{"formula": "Ba2PbPaS6", "sg": "P21/c", "xc": "r²SCAN+rVV10", "electronic density of states N(EF) with SO coupling [per eV per atom]": 0.41}
{"formula": "Ti3SbTe3", "sg": "P6_3/m", "xc": "r²SCAN+rVV10", "electronic density of states N(EF) with SO coupling [per eV per atom]": 0.39}
{"formula": "NbPt2", "sg": "I4/mmm", "xc": "r2SCAN meta-GGA", "electronic density of states N(EF) with SO coupling [per eV per atom]": 0.48, "binding energy per atom relative to free atoms (SOC included) [eV per atom]": 6.27}
{"formula": "CaAu11Ga", "sg": "C2/m", "xc": "r2SCAN meta-GGA", "electronic density of states N(EF) with SO coupling [per eV per atom]": 0.27}
{"formula": "LiPd2Sn2", "sg": "P-3m1", "xc": "r2SCAN meta-GGA", "electronic density of states N(EF) with SO coupling [per eV per atom]": 0.26}
{"formula": "Sc2PtGa2", "sg": "P4/mbm", "xc": "r2SCAN meta-GGA", "electronic density of states N(EF) with SO coupling [per eV per atom]": 0.55}
{"formula": "Ba3Pt4Zn4", "sg": "I-43m", "xc": "r2SCAN meta-GGA", "electronic density of states N(EF) with SO coupling [per eV per atom]": 0.33}
{"formula": "Mn3Pd2Au6", "sg": "C2/m", "xc": "r2SCAN meta-GGA", "electronic density of states N(EF) with SO coupling [per eV per atom]": 0.29}